When monoclinic HfO2 in P21/c is calculated with r2SCAN meta-GGA, the effective mass of electrons is 1.37 m₀.